Calculated properties

Calculations on ZnNi₉La₄CsGe₁₀ [I4̄m2] with r2SCAN yield an enthalpy of formation of -0.6 eV per atom.
Calculations on potassium indium gallium sulfide (K₂InGaS₄) [C2/c] with r2SCAN yield an enthalpy of formation of -1.2 eV per atom.
Calculations on W₈Ta₂TiCsSi₂₂N₄₄ [Pm] with r2SCAN yield an enthalpy of formation of -1.1 eV per atom.
With r2SCAN+rVV10, we obtain for Mg₂Sr₂NaO₂F₅ [I4/mmm] an enthalpy of formation of -3.5 eV per atom.
With r2SCAN, we obtain for Pd27Te5 [F-43m] an enthalpy of formation of -0.2 eV per atom.
Calculations on intermetallic Ca₂Hg₅In [Amm2] with r2SCAN+rVV10 yield an enthalpy of formation of -0.4 eV per atom.
Calculations on Sc₂SbSe [Fd3̄m] with r2SCAN yield an enthalpy of formation of -1.5 eV per atom.
Calculations on sulfur dioxide (SO₂) [Aea2] with r2SCAN+rVV10 yield an enthalpy of formation of -1.1 eV per atom.
Calculations on α-PbO [P4/nmm] with r2SCAN+rVV10 yield an enthalpy of formation of -1.3 eV per atom. In experiments on it, the formation enthalpy is -219 kJ/mol (litharge, 298 K).
With r2SCAN, we obtain for Mo₁₂Mg₄CuLi₃Na₁₂O₄₈ [R3̄] an enthalpy of formation of -2.3 eV per atom.
Calculations on intermetallic PtInSn [F4̄3m] with r2SCAN+rVV10 yield an enthalpy of formation of -0.6 eV per atom.
With r2SCAN, we obtain for magnesium zinc oxide (Mg₂ZnO₃) [I4/mmm] an enthalpy of formation of -2.5 eV per atom.